Compound & Space group & Theory & Result \\
\hline
Nb12MoO33 & P1 & r2SCAN & elastic stiffness constant C24 -45.5 GPa; elastic stiffness constant C25 -0.3 GPa; elastic stiffness constant C26 -0.2 GPa; elastic stiffness constant C34 48.5 GPa; elastic stiffness constant C35 -0.1 GPa; elastic stiffness constant C36 0.1 GPa \\
In₂ThCl₆ & No. 14 & r²SCAN+rVV10 shifted to the HSE06 gap & 589 nm refractive index for polarization 11° off the c-axis 1.98; b-axis refractive index at 589 nm 1.99; index of refraction at 589 nm along a principal axis tilted 45° from a 1.99 \\
AuAl5Te8 & P-42m & r²SCAN+rVV10 & Al–Te nearest-neighbor distance 2.60 Å; Au–Te nearest-neighbor distance 2.73 Å \\
Sr₄Nb₃O₁₀(PO₄) & No. 1 & r2SCAN & electron DOS effective mass 5.1 mₑ; effective DOS N_c (T = 300 K) 2.9e+20 cm⁻³; CB1–CB2 separation 0.33 eV; hole effective mass m_p* 2.6 mₑ; m*_DOS,h 6.5 mₑ; effective DOS N_v (T = 300 K) 4.1e+20 cm⁻³ \\
Sr4CaYCu4Ga2O14 & C2 & r2SCAN & 4d-projected local density of states at the Fermi level per eV per strontium atom 0.004; 3d-projected local density of states at the Fermi level per eV per calcium atom 0.005; 4d-projected local density of states at the Fermi level per eV per yttrium atom 0.007; 3d-projected local density of states at the Fermi level per eV per copper atom 0.34; 4s-projected local density of states at the Fermi level per eV per gallium atom 0.001; 4p-projected local density of states at the Fermi level per eV per gallium atom 0.002 \\
Na₂Mg₂RuH₈ & No. 55 & r²SCAN shifted to the HSE06 gap & refractive index n_a at 589 nm 1.87; b-axis refractive index at 589 nm 1.93; refractive index n_c at 589 nm 1.99 \\
LaNiPt2 & R-3m & r2SCAN & 5d-projected local density of states at the Fermi level per eV per lanthanum atom 0.51; 4f-projected local density of states at the Fermi level per eV per lanthanum atom 0.066; 3d-projected local density of states at the Fermi level per eV per nickel atom 0.61; 5d-projected local density of states at the Fermi level per eV per platinum atom 0.29 \\
AlB2-type LuB2 & P6/mmm & r2SCAN & mean atoms-in-molecules (AIM) charge on Lu 1.61 e; mean atoms-in-molecules (AIM) charge on B -0.80 e \\